First-principles data

crystal; symmetry; case; theory; remark; γ_surf [J m⁻²]
Na₄Cd₂Bi₂O(001); I4/mmm; -; r²SCAN+rVV10; -; 0.50
MnAl₃N₄(001); P-4m2; -; r2SCAN meta-GGA; -; 2.51
KBiTc₂O₆(101); Pmn2₁; -; r²SCAN+rVV10; may be polar; 1.54
AlPO4; P6422; (11-24) surface; r2SCAN meta-GGA; -; 1.30
NaSi2N3; Cmc21; (110) surface; r2SCAN meta-GGA; -; 1.56
TaNb₃Be₄B₄(100); P4₂cm; -; r2SCAN meta-GGA; -; 3.61
WRe₂C₂(20-25); P6₃/mmc; -; r2SCAN meta-GGA; -; 3.86
LiAgF4; Pbcm; (100) surface; r2SCAN meta-GGA; -; 0.15
ZnCoSe₂(114); P-4m2; -; r²SCAN+rVV10; -; 0.72
Nb3V2N6; P63/mcm; (10-13) surface; r2SCAN meta-GGA; -; 1.98
Fe₅Co₄Ge(11-20); R-3m; -; r2SCAN meta-GGA; -; 2.44
V9GaSn2; P-3c1; (10-11) surface; r2SCAN meta-GGA; -; 2.01
BaSr₃Ag₄Bi₄(10-1); P2/m; -; r²SCAN+rVV10; -; 0.74
Nb₂Mo₂Mn₈InAlSn₂(101); P4/mmm; -; r2SCAN meta-GGA; -; 1.50
FeRh3Al4; Im-3m; (111) surface; r2SCAN meta-GGA; -; 2.38
MgScAlO₄(11-20); R3m; -; r2SCAN meta-GGA; -; 1.42
CsAgMoS₄(100); P4/n; -; r²SCAN+rVV10; -; 0.21
Mg₂HgZnTe₄(110); I-4; -; r²SCAN+rVV10; -; 0.40
Cr₂TeSe(11-20); P-6m2; -; r2SCAN meta-GGA; -; 0.53
Rb₃K₄Mg₈Ga₈(NO)F₄₈·H₂O(-111); P1; -; r2SCAN meta-GGA; -; 0.55
TaCoAs₂(100); Pnma; NSP calculation; DFT (PBEsol); -; 1.00
NaLiHgGe(021); P-1; -; r²SCAN+rVV10; -; 0.52
Hf₃Ni₈Zn₅(211); Pm-3m; NSP calculation; DFT (PBEsol); -; 2.09
allabogdanite (Fe2P); Pnma; (112) surface; r2SCAN meta-GGA; -; 1.54